DFT results

According to RPBE, aluminum occupying ruthenium sites at a Σ7 (321)/[-111] symmetrical tilt boundary in RuAl with the CsCl structure (with 1.0 solute atoms per square nanometre) (remark: not checked against measurements) has a segregation energy at the most favourable site relative to the corresponding bulk RuAl site, negative if bound of -0.45 eV.